{"formula": "[Fe(H2O)6]²⁺ + CN⁻ = [Fe(CN)(H2O)5]⁺ + H2O (aqueous)", "case": "ligand, in any protonation state: cyanide", "xc": "ωB97M-V/SMD//B3LYP-D4 with no outer waters", "remark": "this method missed its lab check; the method's mean absolute error on like measurements is 8.1 log units", "log10 of the binding constant at 25 °C": 9.3, "standard Gibbs energy of reaction at 25 °C [kJ/mol]": -53.0}
{"formula": "wurtzite AlN", "sg": "P63mc", "case": "Zr on Al's site, charge +1, atom: Al with 4 N at 1.88 to 1.96 Å, 4.9 Å from the defect", "xc": "PBEsol ΔSCF on r²SCAN geometries", "remark": "such values missed their lab check, which had only other elements", "core-level Al 2p binding-energy shift (relative to the perfect crystal) [eV]": 0.57}
{"formula": "the reaction CH2NH* → CH2N* + H* on Si-terminated TiSi(210) (axes b < c < a)", "xc": "r²SCAN+rVV10//rev-vdW-DF2", "remark": "not checked against measurements", "reaction energy (each species adsorbed separately) [eV]": -0.33}
{"formula": "In-La co-doped wurtzite AlN with 8.33% In and 8.33% La on the cation sites", "case": "cell and ions relaxed to zero stress, single Al40In4La4N48 SQS cell", "xc": "r²SCAN+rVV10", "remark": "not checked against measurements", "lattice constant a [Å]": 3.209, "lattice constant c [Å]": 5.141}
{"formula": "amorphous GaZnO_x (Ga/Zn = 2/1)", "case": "O atom (neighbours Ga at 1.83 Å (which has 4 O), Ga at 1.91 Å (4 O), Zn at 1.93 Å (4 O)), melt-quench model no. 2, without defects", "xc": "r2SCAN", "remark": "not checked against measurements; a learned potential made the glass", "initial-state O 1s binding-energy shift (relative to its element's mean in the defect-free film) [eV]": -0.04}
{"formula": "trisilylamine adsorbed on bare rutile SnO2(110)", "case": "coverage 0.78 per nm², reacted: split into Si3NH8 (on O) and H (on O), 1 Si-H bond opened", "xc": "RPBE-D3//r²SCAN+rVV10", "remark": "not checked against measurements; electrons probably enter the slab's conduction band, so it's sensitive to the cell and method; depends on the slab's thickness; other products may be lower", "reactive adsorption energy from the gas (negative if exothermic) [eV]": -3.55}
{"formula": "B3-type AlN with cation-site occupancies of 25% Zn and 8.33% W", "case": "cell and ions relaxed to zero stress, single Al32Zn12W4N48 SQS cell", "xc": "LDA", "remark": "not checked against measurements", "lattice constant a [Å]": 4.420}
{"formula": "H-covered Si(001)-(2×1) with rebonded SB step edges, apart from the reacting sites", "case": "reaction GeH4(g) → GeH3* + H* (dissociative adsorption) at two neighbouring rebonded atoms at a step's foot (bare Si and bare Si), surface cell area 4.73 nm²", "xc": "transition-state theory on HSE06-D3(BJ)//r²SCAN+rVV10", "remark": "r2SCAN+rVV10 missed its lab check on barriers", "log10 of the rate of crossing the barrier in s⁻¹ (from the gas at 1 Torr, per free site, 400 °C)": 4.3, "log10 of the rate of crossing the barrier in s⁻¹ (from the gas at 1 Torr, per free site, 600 °C)": 4.0, "log10 of the rate of crossing the barrier in s⁻¹ (from the gas at 1 Torr, per free site, 800 °C)": 3.9, "log10 of the rate of crossing the barrier in s⁻¹ (from the gas at 1 Torr, per free site, 1000 °C)": 3.8}
{"formula": "ZrO2", "sg": "No. 29", "case": "interstitial Ni, chemical potentials referenced to the elemental phases", "xc": "rev-vdW-DF2 with HSE06 band edges", "remark": "a lower state may be missing; not checked against measurements", "formation energy with Fermi level in mid gap [eV]": 2.81, "most stable charge with Fermi level in mid gap [e]": 1}
{"formula": "Ru (10-10), bare", "case": "(dimethylamino)trimethylsilane adsorbed, in-plane cell area 0.92 nm², pressure of the gas 10 Pa", "xc": "transition-state theory on r²SCAN+rVV10", "remark": "r2SCAN+rVV10's magnetism here may be an artefact", "log10 of the equilibrium fractional coverage by the intact molecule, ignoring reactions (250 °C)": 0.0}
{"formula": "β-Si3N4", "sg": "P63/m", "case": "O on N's site next to interstitial O, charge 0, spin 1/2, on the N site with 3 Si at a mean 1.73 Å, about Cs symmetry, nucleus: N with 3 Si at 1.71 to 1.74 Å, 2.58 Å from the atom with the most spin", "xc": "DD-PBE0 on HSE06 geometries", "isotropic ¹⁴N hyperfine coupling a [MHz]": 0.72, "axial ¹⁴N hyperfine coupling b (A∥ = a + 2b) [MHz]": 2.52, "quadrupole coupling eQVzz/h of ¹⁴N [MHz]": -2.04, "net spin on the atom (in its Voronoi cell) [electrons]": 0.039}
{"formula": "pseudomorphic molybdenum on a bare MgO (100) surface", "xc": "PBEsol", "remark": "the same calculation in r2SCAN+rVV10 missed its lab check on wetting", "energy per atom to add monolayer 1 from the unstrained bulk metal (negative if it wets) [eV]": 3.09, "energy per atom to add monolayer 2 from the unstrained bulk metal [eV]": -0.26, "energy per atom to add monolayer 3 from the unstrained bulk metal [eV]": 0.34, "change in surface energy from the first monolayer, against the bulk metal [J/m²]": 5.62, "binding energy per atom of the first monolayer against free atoms (positive if bound) [eV]": 4.03}
{"formula": "reaction FeCl(CO)4(g) + e⁻ → Fe(CO)4⁺(g) + Cl⁻(g) + e⁻", "xc": "r²SCAN-D4//ωB97X-D3(BJ)", "remark": "not checked against measurements; a ground state's spin is unsure", "thermochemical threshold energy at 0 K [eV]": 7.24}
{"formula": "thermal ALD recipe for CoSi2 that doses Co(Me-amd)2 and then Si3H8 onto the Si-terminated CoSi2(111) substrate", "case": "doses: 10 Pa for 2 s then 100 Pa for 10 s, with 5 s purges, Me-amd: N,N'-dimethylacetamidinate", "xc": "a mean-field microkinetic model on r²SCAN+rVV10//rev-vdW-DF2 (worse than guessing on published processes)", "remark": "this model missed its lab check; growth from the precursor alone may be false; the precursor already loosens a ligand as it lands; the model has no sink for the precursor's carbon, so any that stays limits growth; the precursor may be bound too weakly, as this method favours another spin; self-limited growth, with solid C favoured; the amount may depend on the film's assumed reach", "net Co growth per cycle (200 °C) [atoms/nm²]": 9.6, "net Si growth per cycle (200 °C) [atoms/nm²]": 16}
{"formula": "SiO2 on Si(110)", "case": "Si dangling bond (backed by three Si, a centre of the Pb family) near the interface, 0.7 Å into the Si from interface 2, total charge 0, reaction: Si• + HF → Si-F + H", "xc": "HSE06", "remark": "one path at one site in one model; the released atom ends up bonded, not free; an end point may not be fully relaxed; not checked against measurements", "energy of the final state relative to the neutral dangling bond alone and HF in the gas [eV]": 0.21, "reaction energy from separated reactants to separated products [eV]": 0.60}
{"formula": "the gas-phase reaction Mo(vinyl)F5 → MoF5 + vinyl", "xc": "a collision-limit estimate on CCSD(T)//PBE0-D3(BJ)", "remark": "not checked against measurements", "log10 of an upper bound on the high-pressure rate constant in s⁻¹ (200 °C)": 4.7, "log10 of an upper bound on the high-pressure rate constant in s⁻¹ (300 °C)": 7.3, "log10 of an upper bound on the high-pressure rate constant in s⁻¹ (400 °C)": 9.2}
{"formula": "aqueous cleavage of the Si-C bond of SiF-CH2 at a corner of the cage Si4(CH2)6, whose other corners bear H (a cluster model of SiC) by acid hydrolysis with H3O⁺", "case": "3 additional explicit water molecules, 1 M etchant, direct pathway without an adduct, not the lowest path found", "xc": "ωB97M-V/SMD//B3LYP-D4", "remark": "this method missed its lab check; rough, as a constrained structure stands in for a saddle; probably too high, as the hydronium must stay beside the bond", "Gibbs energy barrier at 25 °C (largest rise from the reactants or any minimum reached first) [kJ/mol]": 190.2}
{"formula": "a 3-layer stack of H-MoTe2 in AbA BcB CbC stacking", "case": "sites lettered from the bottom, anions in capitals", "xc": "optB86b-vdW", "remark": "not checked against measurements", "valence band maximum relative to the vacuum above [eV]": -4.979, "conduction band minimum relative to the vacuum above [eV]": -4.092}
{"formula": "(100) crystal face of the δ form of ZnCl2", "case": "top Zn atom (originally bonded to 4 Cl) carrying 1 THF, surface unit cell of 1.82 nm²", "xc": "r²SCAN+rVV10", "Bader charge of the Zn atom [e]": 1.26, "total Bader charge of the ligands [e]": 0.05, "outward displacement of the Zn atom [Å]": 0.55, "length of the Zn atom's shortest bond to the surface [Å]": 2.33, "number of the Zn atom's remaining bonds to the surface": 4}
{"formula": "gaseous TiCl3(StBu)⁻", "case": "doublet, anion of: (tert-butanethiolato)trichlorotitanium", "xc": "ωB97X-D3(BJ)", "Ti-Cl distance (center to ligand) [Å]": 2.289, "Ti-S distance [Å]": 2.308, "smallest Cl-Ti-Cl angle [degrees]": 108, "largest Cl-Ti-Cl angle [degrees]": 115, "smallest Cl-Ti-S angle [degrees]": 104, "largest Cl-Ti-S angle [degrees]": 110}
{"formula": "gas-phase dissociative electron attachment e⁻ + Zr(NH2)3(NMe2) → Zr(NH2)2(NMe2) + NH2⁻", "xc": "PBE0-D3(BJ)//ωB97X-D3(BJ)", "remark": "not checked against measurements", "thermochemical threshold energy at 0 K [eV]": 3.53}
{"formula": "the gas-phase dissociation AsCl2(NEtMe) → AsCl(NEtMe) + Cl", "xc": "ωB97M-V//ωB97X-D3(BJ)", "remark": "not checked against measurements", "bond dissociation energy at 0 K [eV]": 3.34}
{"formula": "N-doped amorphous In-Zn-O (one N_O, In:Zn = 2:1)", "case": "average over sites", "xc": "r2SCAN", "remark": "a learned potential made the glass; not checked against measurements, and a related check on crystals missed", "transition level above valence band (+1/-1) [eV]": 0.76}
{"formula": "monoclinic HfO2", "sg": "P21/c", "case": "Br on O's site, on the O site with 3 Hf neighbours at a mean 2.08 Å, net spin 1 μB at charge +2 and 0 μB at charge +1", "xc": "r2SCAN", "remark": "it has rearranged away from the named sites; one charge is never the lowest (negative U); this method missed its lab check", "transition level above valence band (+2/+1) [eV]": 0.02, "transition level below conduction band (+2/+1) [eV]": 4.57}